Simulation summary

H6PNO4 (I-42d) / r²SCAN / calculated widest DOS gap near the Fermi level EF 6.288 eV / calculated E_LUMO − E_HOMO 6.288 eV [lab value: optical gap = 6.8 eV (approximate one-photon absorption edge)]
CdHg6Te7 (Cm), V_Te^0 (site 7 of 7), 42-atom cell, from the pure elements / LDA (remark: doubtful: it includes the strain energy of another functional's geometry) / ΔEf 2.12 eV
CoAg2Al2 (I4mm) / PBEsol+DMFT / highest long-lived on-site d-electron moment in the paramagnetic (PM) phase 0.432 Bohr magnetons / largest unscreened (instantaneous) d-shell local moment 1.408 Bohr magnetons
bridgmanite (magnesium metasilicate) (Pnma), Fe_Mg, 1 in 8 / HSE06 / a 4.931 Å / lattice constant b 6.890 Å / c-axis length 4.780 Å / doped-site bond distance d_avg, averaged over the 8 nearest neighbours 2.220 Å / relative change in volume per atom 0.460 %
Au2Al (Fmmm) / PBEsol (remark: doubtful) / c-axis length 8.744 Å
ordered Si0.5Ge0.1875Sn0.3125 (P1), V_Si^0 (site 1 of 8), 32-atom cell, from the pure elements / mBEEF (remark: doubtful: it includes the strain energy of another functional's geometry) / ΔEf 2.22 eV
Ta5AlSi2 (I4/mcm) / LDA+SOC / average DOS within approximately ±0.4 eV of the Fermi level 0.274 states/eV per atom
Ba2LaNbO6 (R-3) / PBEsol / calculated widest DOS gap near the Fermi level EF 3.216 eV / calculated E_LUMO − E_HOMO 3.216 eV
Cr4GeC2As (P-6m2), P_C, 1 in 8 / PBEsol+DMFT / highest long-lived on-site d-electron moment in the paramagnetic (PM) phase 0.866 Bohr magnetons / largest unscreened (instantaneous) d-shell local moment 2.129 Bohr magnetons
double perovskite Ca2FeOsO6(010), 8.3 Å film / r²SCAN / max. atomic spin moment ms 3.942 Bohr magnetons
WSn3S5Se3 (Cm), W_i^0, 24-atom cell, from the pure elements / rev-vdW-DF2 (remark: doubtful: it includes the strain energy of another functional's geometry) / ΔEf -0.63 eV
SrCu4Ga4(100) (I4/m), 8.3 Å film / HSE06 / work function φ 4.07 eV
barium tellurate (P2_1/c), P_O (site 2 of 4), 1 in 32 / PBEsol / M_tot per cell 1 Bohr magnetons / max. atomic spin moment ms 0.509 Bohr magnetons
Ir4Ni(100) (I4/m), 11.9 Å film / HSE06 (remark: doubtful: it includes the strain energy of another functional's geometry) / surface energy σ 3.43 J/m²
BaSr3Cu2As2O2 (Pm) / PBEsol / orientationally averaged effective hole mass (harmonic average) 0.276 m₀ / G_VRH 35.45 GPa / Hill Young's modulus EH 88.74 GPa / frequency of the highest optical mode at Γ in the computed cell 450.5 1/cm / Ba2CuAsO–Sr2CuAsO mixing energy (P21/m endmembers as reference) 15.14 meV per atom / Poisson's ratio (Voigt–Reuss–Hill average) 0.252
Zr2Sn3Se10 (C2/m), H_i^0, 30-atom cell, from the pure elements / HSE06+D3(BJ) (remark: doubtful: it includes the strain energy of another functional's geometry) / ΔEf 0.62 eV
LuLi3Ag2 (C2/m) / PET-OMAD-S (machine-learned potential) / formation energy per atom -0.11 eV per atom
MgVN2 (R-3m), (10-10) surface, 6.7 Å film / PBEsol / average DOS within approximately ±0.2 eV of the Fermi level 0.376 states/eV per atom / spin polarisation in the vicinity of the Fermi level 13.31 % / max. atomic spin moment ms 0.822 Bohr magnetons
Sn4Cd4S4TeSe3 (Fmm2) / r²SCAN / calculated density 5.938 g/cc / mean nearest-neighbour distance 2.761 Å / a 8.209 Å / lattice constant b 11.63 Å / c-axis length 16.60 Å / mean interatomic distance between selenium and its 6 nearest neighbouring atoms 2.935 Å
Hf2Mn3Ga (R-3m), Zr_Hf, 1 in 8 / SOGGA / average DOS within approximately ±0.4 eV of the Fermi level 1.110 states/eV per atom
Ga6P2As3Sb (Cm), (010) surface, 6.0 Å film / r²SCAN / valence band maximum below the vacuum level 5.45 eV
TiHf2NbO8 (Pmm2) / SCAN+rVV10 / average DOS within approximately ±0.4 eV of the Fermi level 0.133 states/eV per atom
BaSr3Ir2O9 (P-3m1) / r²SCAN / calculated band gap Eg 0.00 eV
Ti5Cu(100) (Cmmm), 6.0 Å film / optB88-vdW / work function φ 3.99 eV